layered hexagonal Zn0.67Mg0.33O with its layers held flat and Se on 8.33% of the anion sites, fully relaxed, single Zn32Mg16O44Se4 SQS / r²SCAN+rVV10 / Zn effective coordination number: 3.8 / average bond length l_av of Zn: 2.022 angstrom / Mg effective coordination number: 4.6 / average bond length l_av of Mg: 2.039 angstrom / Se effective coordination number: 4.9 / average bond length l_av of Se: 2.394 angstrom
zinc blende ZnO doped with 41.7% Ca on the cation sites, fully relaxed, single Zn28Ca20O48 SQS / r²SCAN+rVV10 / Zn effective coordination number: 4.0 / average bond length l_av of Zn: 1.985 angstrom / Ca effective coordination number: 4.0 / average bond length l_av of Ca: 2.218 angstrom / O effective coordination number: 3.7 / average bond length l_av of O: 2.049 angstrom
wurtzite ZnO with Ca on 25% of the cation sites, (0001) film at -2% biaxial strain, one quasi-random Zn36Ca12O48 cell / r²SCAN+rVV10 / Zn effective coordination number: 4.0 / average bond length l_av of Zn: 1.968 angstrom / Ca effective coordination number: 4.0 / average bond length l_av of Ca: 2.207 angstrom / O effective coordination number: 3.7 / average bond length l_av of O: 2.001 angstrom
polar orthorhombic (Pca21) Hf0.5Zr0.5O2 with Zn on 3.12% of the cation sites and compensating vacancies on 1.56% of the O sites, clamped to the polar phase's (111) plane at +2% biaxial strain, in its own lowest orientation, one quasi-random Zr16Hf15ZnO63 cell / r²SCAN+rVV10 / Zn effective coordination number: 5.0 / average bond length l_av of Zn: 2.100 angstrom / Hf effective coordination number: 6.6 / average bond length l_av of Hf: 2.137 angstrom / Zr effective coordination number: 6.5 / average bond length l_av of Zr: 2.151 angstrom
(110)-oriented rock-salt MgO/ZnO superlattice, 2 and 1 cation planes in turn, stress-free, space group Immm / r²SCAN+rVV10 (remark: not checked against measurements) / effective coordination number (ECoN) of Zn: 6 / maximum displacement d_max of Zn from its ideal site: 0.00 angstrom / maximum displacement d_max of O from its ideal site: 0.04 angstrom
Mg-doped wurtzite ZnS with Mg on 16.7% of cation sites, fully relaxed, single Zn40Mg8S48 SQS / r²SCAN+rVV10 / Zn effective coordination number: 4.0 / average bond length l_av of Zn: 2.332 angstrom / Mg effective coordination number: 4.0 / average bond length l_av of Mg: 2.420 angstrom / S effective coordination number: 4.0 / average bond length l_av of S: 2.344 angstrom
wurtzite-type ZnO with sodium substituted on 25% and boron on 25% of the cation sites, fully relaxed, single Zn24Na12B12O48 SQS / r²SCAN+rVV10 / Zn effective coordination number: 3.7 / average bond length l_av of Zn: 1.961 angstrom / Na effective coordination number: 4.2 / average bond length l_av of Na: 2.245 angstrom / B effective coordination number: 3.0 / average bond length l_av of B: 1.393 angstrom